DFT results

We ran r2SCAN+U on brownmillerite-type La$_2$Co$_2$O$_5$ and found that its E$_f$ is -2.62 eV/atom.